Calculated properties

Q: What does DFT-r2SCAN give for BaPb [Cmcm] (r2SCAN structure, axes c < a < b)?
A: The G/A (ballistic) across (111) is 0.147 ×10¹⁵ S/m².

Q: What does r2SCAN + SOC give for Na2Tl [C2221] (structure optimized with r2SCAN, axes chosen so that b > c > a) (remark: its Fermi surface is small, so slight doping could change this greatly)?
A: The G/A (ballistic) across (111) is 0.0519 ×10¹⁵ S/m².

Task: estimate the DFT-HSE06 result for Zr2Si [I4/mcm] (remark: not checked against measurements).
Answer: G/A (ballistic) across (001) 0.510 ×10¹⁵ S/m², G/A (ballistic) across (100) 0.270 ×10¹⁵ S/m², G/A (ballistic) across (110) 0.270 ×10¹⁵ S/m², G/A (ballistic) across (101) 0.444 ×10¹⁵ S/m², G/A (ballistic) across (111) 0.405 ×10¹⁵ S/m² and direction-averaged specific Sharvin conductance 0.370 ×10¹⁵ S/m²

Task: estimate the LAK result for Ta2AlC MAX phase (remark: not checked against measurements).
Answer: G/A (ballistic) across (0001) 0.232 ×10¹⁵ S/m², G/A (ballistic) across (10-10) 0.624 ×10¹⁵ S/m², G/A (ballistic) across (11-20) 0.643 ×10¹⁵ S/m², G/A (ballistic) across (10-11) 0.616 ×10¹⁵ S/m² and direction-averaged specific Sharvin conductance 0.530 ×10¹⁵ S/m²

Q: What does LAK give for HfRuSi [Ima2] (r2SCAN structure, axes c < a < b)?
A: The G/A (ballistic) across (001) is 0.145 ×10¹⁵ S/m², the G/A (ballistic) across (100) is 0.364 ×10¹⁵ S/m², the G/A (ballistic) across (010) is 0.103 ×10¹⁵ S/m², the G/A (ballistic) across (110) is 0.321 ×10¹⁵ S/m², the G/A (ballistic) across (101) is 0.276 ×10¹⁵ S/m² and the G/A (ballistic) across (011) is 0.145 ×10¹⁵ S/m².

Task: estimate the DFT-r2SCAN result for SrSn4 [Cmcm] (structure optimized with r2SCAN, axes chosen so that b > c > a).
Answer: G/A (ballistic) across (001) 0.472 ×10¹⁵ S/m², G/A (ballistic) across (100) 0.589 ×10¹⁵ S/m², G/A (ballistic) across (010) 0.477 ×10¹⁵ S/m², G/A (ballistic) across (110) 0.579 ×10¹⁵ S/m², G/A (ballistic) across (101) 0.558 ×10¹⁵ S/m² and G/A (ballistic) across (011) 0.466 ×10¹⁵ S/m²

Q: What does LAK give for YIr4B4 [P42/n] (r2SCAN-relaxed structure)?
A: The G/A (ballistic) across (001) is 0.376 ×10¹⁵ S/m², the G/A (ballistic) across (100) is 0.163 ×10¹⁵ S/m², the G/A (ballistic) across (110) is 0.168 ×10¹⁵ S/m², the G/A (ballistic) across (101) is 0.342 ×10¹⁵ S/m² and the G/A (ballistic) across (111) is 0.317 ×10¹⁵ S/m².

Q: What does TASK give for Ta3Be2 [P4/mbm] (remark: not checked against measurements)?
A: The G/A (ballistic) across (001) is 0.966 ×10¹⁵ S/m², the G/A (ballistic) across (100) is 0.689 ×10¹⁵ S/m², the G/A (ballistic) across (110) is 0.659 ×10¹⁵ S/m², the G/A (ballistic) across (101) is 0.926 ×10¹⁵ S/m², the G/A (ballistic) across (111) is 0.888 ×10¹⁵ S/m² and the direction-averaged specific Sharvin conductance is 0.788 ×10¹⁵ S/m².

Task: estimate the r2SCAN + SOC result for LaNi2B2C [I4/mmm] (r2SCAN structure).
Answer: G/A (ballistic) across (001) 0.423 ×10¹⁵ S/m², G/A (ballistic) across (100) 0.671 ×10¹⁵ S/m², G/A (ballistic) across (110) 0.664 ×10¹⁵ S/m², G/A (ballistic) across (101) 0.650 ×10¹⁵ S/m² and G/A (ballistic) across (111) 0.655 ×10¹⁵ S/m²

Task: estimate the DFT-HSE06 result for BaCuP [P63/mmc] (r2SCAN-relaxed structure) (remark: its Fermi surface is small, so slight doping could change this greatly).
Answer: G/A (ballistic) across (0001) 0.00454 ×10¹⁵ S/m², G/A (ballistic) across (10-10) 0.00688 ×10¹⁵ S/m², G/A (ballistic) across (11-20) 0.00687 ×10¹⁵ S/m² and G/A (ballistic) across (10-11) 0.00665 ×10¹⁵ S/m²

Task: estimate the LAK result for L10 PtCd (remark: not checked against measurements).
Answer: G/A (ballistic) across (001) 0.753 ×10¹⁵ S/m², G/A (ballistic) across (100) 0.659 ×10¹⁵ S/m², G/A (ballistic) across (110) 0.604 ×10¹⁵ S/m², G/A (ballistic) across (101) 0.670 ×10¹⁵ S/m², G/A (ballistic) across (111) 0.644 ×10¹⁵ S/m² and direction-averaged specific Sharvin conductance 0.665 ×10¹⁵ S/m²

Task: estimate the DFT-r2SCAN result for 9R Li [R-3m] (r2SCAN-relaxed structure).
Answer: G/A (ballistic) across (0001) 0.783 ×10¹⁵ S/m², G/A (ballistic) across (10-10) 0.760 ×10¹⁵ S/m², G/A (ballistic) across (11-20) 0.783 ×10¹⁵ S/m² and G/A (ballistic) across (10-11) 0.760 ×10¹⁵ S/m²